{"formula": "trigonal RhLaSbO₆", "sg": "P312", "xc": "r2SCAN meta-GGA", "averaged La self-IFC [N/m]": 128, "averaged Rh self-IFC [N/m]": 584, "averaged Sb self-IFC [N/m]": 531, "averaged O self-IFC [N/m]": 208}
{"formula": "monoclinic Ni₃K₂F₈", "sg": "C2/m", "xc": "r2SCAN+U", "averaged K self-IFC [N/m]": 54, "averaged Ni self-IFC [N/m]": 235, "averaged F self-IFC [N/m]": 110}
{"formula": "YWN3", "sg": "Ama2", "xc": "r2SCAN meta-GGA", "averaged Y self-IFC [N/m]": 157, "averaged W self-IFC [N/m]": 693, "averaged N self-IFC [N/m]": 278}
{"formula": "chalcopyrite copper aluminum ditelluride", "xc": "r2SCAN+rVV10", "averaged Cu self-IFC [N/m]": 68, "averaged Al self-IFC [N/m]": 137, "averaged Te self-IFC [N/m]": 135}
{"formula": "orthorhombic MnCaO₂", "sg": "Pmmn", "xc": "r2SCAN+U", "averaged Ca self-IFC [N/m]": 170, "averaged Mn self-IFC [N/m]": 109, "averaged O self-IFC [N/m]": 125}
{"formula": "monoclinic Sr₂Cu(OH)₆ (strontium hexahydroxocuprate(II))", "sg": "P2₁/c", "xc": "r2SCAN meta-GGA", "averaged Sr self-IFC [N/m]": 116, "averaged Cu self-IFC [N/m]": 232, "averaged O self-IFC [N/m]": 337, "averaged H self-IFC [N/m]": 262}
{"formula": "monoclinic Sr(H₂PO₂)₂ (strontium hypophosphite)", "sg": "C2/c", "xc": "r2SCAN+rVV10", "averaged Sr self-IFC [N/m]": 118, "averaged H self-IFC [N/m]": 150, "averaged P self-IFC [N/m]": 907, "averaged O self-IFC [N/m]": 333}
{"formula": "Y4IrIn", "sg": "F-43m", "xc": "r2SCAN meta-GGA", "averaged Y self-IFC [N/m]": 89, "averaged Ir self-IFC [N/m]": 103, "averaged In self-IFC [N/m]": 67}
{"formula": "tetragonal SnGa₂MgAs₄", "sg": "I-42m", "xc": "r2SCAN+rVV10", "averaged Mg self-IFC [N/m]": 111, "averaged Ga self-IFC [N/m]": 136, "averaged Sn self-IFC [N/m]": 176, "averaged As self-IFC [N/m]": 158}
{"formula": "tetragonal Cu₂ZnGeSe₄ (copper zinc germanium selenide)", "sg": "I-4", "xc": "r2SCAN meta-GGA", "averaged Cu self-IFC [N/m]": 66, "averaged Zn self-IFC [N/m]": 97, "averaged Ge self-IFC [N/m]": 185, "averaged Se self-IFC [N/m]": 139}
{"formula": "beta-NaFeO2-type lithium gallium selenide", "xc": "r2SCAN meta-GGA", "averaged Li self-IFC [N/m]": 43, "averaged Ga self-IFC [N/m]": 159, "averaged Se self-IFC [N/m]": 123}
{"formula": "garnet-type Zn₃Ca₃Te₂O₁₂", "xc": "r2SCAN meta-GGA", "averaged Ca self-IFC [N/m]": 119, "averaged Zn self-IFC [N/m]": 202, "averaged Te self-IFC [N/m]": 738, "averaged O self-IFC [N/m]": 227}
{"formula": "orthorhombic AtCl₃", "sg": "Cmc2₁", "xc": "r2SCAN+rVV10", "averaged At self-IFC [N/m]": 159, "averaged Cl self-IFC [N/m]": 66}
{"formula": "monoclinic Mn₃Cd₂O₈", "sg": "C2/m", "xc": "r2SCAN+U", "averaged Cd self-IFC [N/m]": 145, "averaged Mn self-IFC [N/m]": 460, "averaged O self-IFC [N/m]": 228}
{"formula": "orthorhombic Cd₂OS", "sg": "Cmc2₁", "xc": "r2SCAN meta-GGA", "averaged Cd self-IFC [N/m]": 110, "averaged O self-IFC [N/m]": 146, "averaged S self-IFC [N/m]": 99}
{"formula": "monoclinic HfLa₂O₅", "sg": "C2/c", "xc": "r2SCAN meta-GGA", "averaged La self-IFC [N/m]": 199, "averaged Hf self-IFC [N/m]": 336, "averaged O self-IFC [N/m]": 159}
{"formula": "hexagonal HfCs₂Ge₃O₉", "sg": "P6₃/m", "xc": "r2SCAN meta-GGA", "averaged Cs self-IFC [N/m]": 35, "averaged Hf self-IFC [N/m]": 373, "averaged Ge self-IFC [N/m]": 596, "averaged O self-IFC [N/m]": 262}
{"formula": "monoclinic HgC₄N₃H₅Cl₂", "sg": "P2₁/m", "xc": "r2SCAN+rVV10", "averaged Hg self-IFC [N/m]": 92, "averaged C self-IFC [N/m]": 828, "averaged N self-IFC [N/m]": 694, "averaged H self-IFC [N/m]": 244, "averaged Cl self-IFC [N/m]": 57}
{"formula": "rhombohedral Ga₂CaAs₂", "sg": "R-3m", "xc": "r2SCAN meta-GGA", "averaged Ca self-IFC [N/m]": 67, "averaged Ga self-IFC [N/m]": 126, "averaged As self-IFC [N/m]": 131}
{"formula": "AlCr₄B₆ MAB phase", "xc": "r2SCAN meta-GGA", "averaged Cr self-IFC [N/m]": 265, "averaged Al self-IFC [N/m]": 170, "averaged B self-IFC [N/m]": 295}
{"formula": "LaAuSb", "sg": "P63/mmc", "xc": "r2SCAN+rVV10", "averaged La self-IFC [N/m]": 103, "averaged Au self-IFC [N/m]": 72, "averaged Sb self-IFC [N/m]": 107}
{"formula": "tetragonal BaS₂ (barium disulfide)", "sg": "I4/mcm", "xc": "r2SCAN+rVV10", "averaged Ba self-IFC [N/m]": 77, "averaged S self-IFC [N/m]": 112}
{"formula": "tetragonal TaAs (tantalum arsenide)", "sg": "I4₁md", "xc": "r2SCAN meta-GGA", "averaged Ta self-IFC [N/m]": 254, "averaged As self-IFC [N/m]": 233}
{"formula": "rhombohedral DyTlS₂", "sg": "R-3m", "xc": "r2SCAN+rVV10", "averaged Tl self-IFC [N/m]": 27, "averaged Dy self-IFC [N/m]": 136, "averaged S self-IFC [N/m]": 93}